DFT results

| formula | symmetry | case | method | remark | electron band mass [mₑ] | measured |
|---|---|---|---|---|---|---|
| chalcopyrite cadmium tin phosphide | - | -1% (100) biaxial strain | hybrid DFT (HSE06) | - | 0.09 | unstrained CdSnP2 (I-42d): electron mass 0.035 m_e (density-of-states) |
| SrHfO3 | Cmcm | - | DFT (r2SCAN) | - | 0.58 | - |
| C3H7NO2Se | P212121 | - | DFT-LDA | - | 2.38 | - |
| Cd2GeSiN4 | I-42m | on the lattice of Zn2GeSiN4 | DFT (PBEsol) | - | 0.24 | - |
| C6H16B2Cl4N2 | P-1 | +4.5% (001) biaxial strain | r2SCAN+D3(BJ)-ATM | - | 1.16 | - |
| delta-GaSe | P63mc | +1.5% shear strain between [1-100] and [11-20] | rev-vdW-DF2 | - | 0.10 | unstrained GaSe (phase not stated): electron mass 0.17 m_e (in the basal plane, direct-gap conduction band minimum) |
| PbZrO3 | Amm2 | - | DFT (r2SCAN) | - | 0.35 | - |
| C9H5N | P-1 | at p = 1 GPa | PBEsol+D3 | doubtful | 2.51 | - |
| AsCl5 (arsenic pentachloride) | C2/m | at p = 1.5 GPa | HSE06+D3 | - | 0.51 | - |
| C7H4I2O | P21 | - | vdW-DF3-opt1 | - | 3.05 | - |
| Pb3SeO6 | R-3 | - | hybrid DFT (HSE06) | - | 0.52 | - |
| Pb3SnMgTe5 | R3m | -1% uniaxial strain along [11-20] | DFT (PBEsol) | - | 0.18 | - |
| MgZnS2 | Pmc21 | uniaxial strain ∥ [010]: -2.4% | TASK | - | 0.30 | - |
| beta-CuCNS | R3m | uniaxial strain ∥ [11-20]: -0.8% | DFT (PBEsol) | doubtful | 1.38 | - |
| In5AlAs2P4 | P1 | +1% biaxial (010) strain at constant perpendicular cell length | DFT (PBEsol) | - | 0.05 | - |
| In3Al2B3P8 | P222 | -1% biaxial strain in the (010) plane | DFT-LDA | - | 0.38 | - |
| SrMg3PbN4 | Cm | - | DFT (PBEsol) | - | 0.11 | - |
| CsHgTlCl6 | P312 | uniaxial strain ∥ [11-20]: +3% | DFT (PBEsol) | - | 0.85 | - |
| YSeF (yttrium fluoroselenide) | P63/mmc | - | DFT (PBEsol) | - | 0.56 | - |
| AlGa4NP4 | P1 | -2.4% (001) biaxial strain | AK13 | doubtful | 0.40 | - |
| Tl2SCl4Br2 | I4/mmm | - | DFT (r2SCAN) | - | 0.49 | - |
| CS2 (carbon disulfide) | R-3c | at p = 1 GPa | DFT-LDA | - | 1.45 | - |
| CH4N2Se | P-421m | - | DFT (r2SCAN) | doubtful | 1.84 | - |
| C20H16Br2 | P-1 | +1.5% biaxial (001) strain at constant perpendicular cell length | r2SCAN+D3(BJ) | doubtful | 1.61 | - |